B15C24N13 (P-6) was studied in r2SCAN, where its heat of formation equals -0.7 eV/atom.
Within r²SCANh, ordered K1.5Li0.5Mo3Se4 (#2) is found to have a heat of formation of -0.9 eV/atom.
Nb2HfScC4 (#10) was studied in r2SCAN, where its heat of formation equals -0.8 eV/atom.
Within HSE06, BiFe(BO3)2 (R-3) is found to have a heat of formation of -2.0 eV/atom.